First-principles data

| Crystal | System | Theory | Remark | log10 of the net rate per site in s⁻¹ at 150 °C, ignoring competing reactions | log10 of the net rate per site in s⁻¹ at 250 °C, ignoring competing reactions | log10 of the net rate per site in s⁻¹ at 350 °C, ignoring competing reactions |
|---|---|---|---|---|---|---|
| bare (0001) face of ruthenium | reaction Ru(tmm)(CO)3 → C7H5O3Ru* + H* (by C-H scission; Ru(tmm)(CO)3 = tricarbonyl(trimethylenemethane)ruthenium) at a full inhibitor layer of (dimethylamino)dimethyl(octyl)silane (bound by SiMe2(nOct)(NMe2) → SiC12H28N* + ½ H2; 1.9 per nm²), 1.57 nm² supercell, gas pressure 10 Pa | transition-state theory on optB88-vdW//r²SCAN+rVV10 | not checked against measurements; an unconfirmed saddle; assumes that the H is carried off; no path to this product was searched; with estimated vibrations | 0.7 | 0.4 | 0.2 |
| amorphous SiO2 with 4.1 OH per nm² | reaction [C2H3O2]* + Mo(MeCp)(CO)2(NO) → [C2H3O2]Mo(MeCp)(CO)(NO)* + CO (Mo(MeCp)(CO)2(NO) = dicarbonyl(methylcyclopentadienyl)(nitrosyl)molybdenum) at a full inhibitor layer of acetic acid (bound by AcOH + OH* → C2H3O2* + H2O; 3.4 per nm²), less one molecule per cell,, 1.45 nm² cell, gas at 10 Pa | transition-state theory on r²SCAN+rVV10 | not checked against measurements; from a constrained structure, not a true saddle; one patch of a glass that a learned potential made; the separated products may be too high; the slab has a lower form; with estimated vibrations | -12.5 | -10.4 | -9.0 |